First-principles data

pristine (101) facet of anatase TiO2, Si atom (bonded to 3 H and N) of intact adsorbed SiH3(NiPr2), coverage 0.86 per nm² by HSE06 ΔSCF on r2SCAN+rVV10 geometries (remark: not checked against measurements) → Si 2p3/2 binding energy shift relative to Si bonded to 3 H and N in gas-phase SiH3(NiPr2) -0.08 eV